Computed values

Within PBEsol, a neutral gold-on-cesium antisite defect in Cs₂AuMnBr₆ (space group I4/mmm, tetragonal) (supercell size: 30 atoms) (remark: doubtful: the moment doesn't fit the electron count, so bands are partly filled on this k-mesh) is found to have a total magnetic moment per cell of 11.78 Bohr magnetons and a maximum spin magnetic moment on a single atom of 3.734 Bohr magnetons.
Within r2SCAN, a neutral vacancy on the lithium sublattice in FrLiMgTe₂ (space group I4̄m2, tetragonal) (supercell size: 25 atoms) is found to have a total magnetic moment per cell of 1 Bohr magnetons and a maximum spin magnetic moment on a single atom of 0.108 Bohr magnetons.
Zinc on the iron site in iron trifluoride (space group I4₁/amd, tetragonal) (1 out of 8) was studied in r2SCAN (remark: doubtful: the moment doesn't fit the electron count, so bands are partly filled on this k-mesh), where its total magnetic moment per cell equals 5.333 Bohr magnetons and its maximum spin magnetic moment on a single atom equals 4.158 Bohr magnetons.
Within r2SCAN, indium on the aluminum site in Mn₂CoAl (space group F4̄3m, cubic) (1 out of 8) is found to have a total magnetic moment per cell of 64 Bohr magnetons and a maximum spin magnetic moment on a single atom of 3.664 Bohr magnetons.
A neutral vacancy on the molybdenum sublattice in W₃MoS₄Se₂Te₂ (space group P3m1, trigonal) (supercell size: 48 atoms) was studied in PBEsol, where its total magnetic moment per cell equals 0.000 Bohr magnetons and its maximum spin magnetic moment on a single atom equals 0.000 Bohr magnetons.
Pd substituting for Hg in β-HgS (space group F-43m) (1 in 16) was studied in r2SCAN, where its total magnetic moment per cell equals 2.074 Bohr magnetons and its maximum spin magnetic moment on a single atom equals 0.828 Bohr magnetons.
Within TASK, antimony on the germanium site in dicalcium germanate (space group Fddd, orthorhombic) (1 out of 6) is found to have a total magnetic moment per cell of 1 Bohr magnetons and a maximum spin magnetic moment on a single atom of 0.181 Bohr magnetons.
Selenium on the sulfur site (5-fold site) in MnSbS₂Cl (space group Pnma, orthorhombic) (1 out of 16) was studied in PBEsol (remark: not the ground state), where its total magnetic moment per cell equals 40 Bohr magnetons and its maximum spin magnetic moment on a single atom equals 4.313 Bohr magnetons.
Within AM05, a neutral vacancy on the tin sublattice (next to 6 Ca and 3 Sr) in SrCaSn (space group P31m, trigonal) (supercell size: 27 atoms) is found to have a total magnetic moment per cell of 0.000 Bohr magnetons and a maximum spin magnetic moment on a single atom of 0.000 Bohr magnetons.
Within TASK, a neutral lead self-interstitial in Ba₃Ti₂PbO₉ (space group Amm2, orthorhombic) (supercell size: 30 atoms) (remark: doubtful: the moment doesn't fit the electron count, so bands are partly filled on this k-mesh) is found to have a total magnetic moment per cell of 0.888 Bohr magnetons and a maximum spin magnetic moment on a single atom of 0.328 Bohr magnetons.
Within r2SCAN, Nb substituting for Ga in delafossite CuGaO2 (space group R-3m) (14.3% Nb) (remark: doubtful) is found to have a total magnetic moment per cell of 1.925 Bohr magnetons.
Within B1WC, Bi substituting for Te (site 2 of 4) in CdZn6Se3Te4 (space group Cm) (1 in 12) (remark: doubtful) is found to have a total magnetic moment per cell of 0.000 Bohr magnetons and a maximum spin magnetic moment on a single atom of 0.000 Bohr magnetons.
Lead on the lithium site in B3 lithium chloride (1 out of 27) was studied in PBEsol+SOC (remark: doubtful), where its total magnetic moment per cell equals 0.340 Bohr magnetons, its maximum spin magnetic moment on a single atom equals 0.109 Bohr magnetons and its largest magnitude of the atomic orbital moment μL equals 0.209 Bohr magnetons.
A neutral vacancy on the francium sublattice in Fr₂NaAsBr₆ (space group Fm3̄m, cubic) (supercell size: 40 atoms) was studied in PBEsol (remark: doubtful: the moment doesn't fit the electron count, so bands are partly filled on this k-mesh), where its total magnetic moment per cell equals 0.799 Bohr magnetons and its maximum spin magnetic moment on a single atom equals 0.025 Bohr magnetons.
Ta substituting for Hf (site 3 of 4) in Hf4SSe7 (space group Pm) (1 in 8) was studied in r2SCAN+D3(BJ) (remark: doubtful), where its total magnetic moment per cell equals 1 Bohr magnetons and its maximum spin magnetic moment on a single atom equals 0.445 Bohr magnetons.
Pb substituting for Al (site 1 of 2) in MnAl3 (space group I4/mmm) (1 in 27) was studied in r2SCAN, where its total magnetic moment per cell equals 18.96 Bohr magnetons and its maximum spin magnetic moment on a single atom equals 2.655 Bohr magnetons.
Within r2SCAN+D3(BJ), tellurium on the astatine site (site 1 of 2) in LaFAt₂ (space group R3m, rhombohedral) (1 out of 14) is found to have a total magnetic moment per cell of 1 Bohr magnetons and a maximum spin magnetic moment on a single atom of 0.517 Bohr magnetons.
Copper on the tungsten site (4-fold site) in lanthanum(III) tungstate (space group C2/c, monoclinic) (1 out of 6) was studied in PBEsol, where its total magnetic moment per cell equals 1 Bohr magnetons and its maximum spin magnetic moment on a single atom equals 0.534 Bohr magnetons.
A neutral vacancy on the indium sublattice (site 2 of 2) in Sc₅In₂GaN₈ (space group Cm, monoclinic) (supercell size: 32 atoms) was studied in PBE0 (remark: doubtful), where its total magnetic moment per cell equals 3 Bohr magnetons.
A neutral vacancy on the antimony sublattice in cobalt(II) antimonate (space group P3̄1m, trigonal) (supercell size: 27 atoms) was studied in r2SCAN (remark: not the ground state), where its total magnetic moment per cell equals 10 Bohr magnetons and its maximum spin magnetic moment on a single atom equals 2.515 Bohr magnetons.
Zirconium on the hafnium site in HfVCo₄ (space group F4̄3m, cubic) (1 out of 4) was studied in OFR2 (remark: doubtful), where its total magnetic moment per cell equals 21.18 Bohr magnetons.
Arsenic on the sulfur site (site 1 of 2) in UScS₃ (space group Cmcm, orthorhombic) (doped with 8.33% arsenic) was studied in HSE06, where its total magnetic moment per cell equals 10.55 Bohr magnetons and its maximum spin magnetic moment on a single atom equals 2.361 Bohr magnetons.
Bismuth on the tin site in stannite-type Cu₂HgSnTe₄ (1 out of 4) was studied in GAM (remark: doubtful), where its total magnetic moment per cell equals 0.233 Bohr magnetons and its maximum spin magnetic moment on a single atom equals 0.019 Bohr magnetons.
A neutral vacancy on the aluminum sublattice (site 2 of 3) in InGaAl₃N₅ (space group Cm, monoclinic) (supercell size: 30 atoms) was studied in PBEsol, where its total magnetic moment per cell equals 3 Bohr magnetons and its maximum spin magnetic moment on a single atom equals 0.502 Bohr magnetons.